Zn3(AsO4)2 (P21/c), N_O, site 4e at 0.18 0.63 0.75, in the growth that favours it most by r2SCAN with HSE06 band edges → formation energy with the Fermi level at midgap 3.73 eV